Computed values

monoclinic BaMgTeSe (space group Pm) by LDA -> heat of formation -1.5 eV per atom
tetragonal MoVAl₆ (space group P4/mmm) by r²SCAN-L -> heat of formation -0.3 eV per atom
Y2TeS (space group R-3m) by PBEsol -> heat of formation -1.8 eV per atom
monoclinic HfNbSi₂CGe₃ (space group Cm) by r²SCAN+SOC -> heat of formation 0.1 eV per atom
tetragonal Zn₃BN₃ (space group P4/mmm) by AM05 -> heat of formation 0.0 eV per atom
rhombohedral LiCaCl₃ (space group R3c) by HSE06 -> heat of formation -2.3 eV per atom
ScNaTe2 (space group R3m) by LDA (remark: doubtful: it includes the strain energy of another functional's geometry) -> heat of formation -1.1 eV per atom
MgZn6S7 (space group R3m) by PBEsol -> heat of formation -0.9 eV per atom
CaMgTe2 (space group R-3m) by PBEsol+D3(BJ) (remark: doubtful: it includes the strain energy of another functional's geometry) -> heat of formation -1.3 eV per atom
orthorhombic HgCu₂Bi (space group Pmmn) by PET-OMat-S (machine-learned potential) -> heat of formation 0.2 eV per atom
rhombohedral Cd₅SeTe₄ (space group R3m) by vdW-DF3-opt2 (remark: doubtful: it includes the strain energy of another functional's geometry) -> heat of formation -0.4 eV per atom
tetragonal BaGa₂Se₄ (space group I4/m) by r2SCAN -> heat of formation -1.2 eV per atom
tetragonal Ta₂CoRu₅ (space group I4/mmm) by LDA -> heat of formation -0.2 eV per atom
monoclinic ZrSeS₄ (space group P2/m) by rVV10 -> heat of formation -0.7 eV per atom
Mg2AgAlTe4 (space group I-42m) by PBEsol -> heat of formation -0.6 eV per atom
trigonal ScIn₂N₃ (space group P3m1) by PET-MAD-S 1.6 (machine-learned potential) -> heat of formation -0.7 eV per atom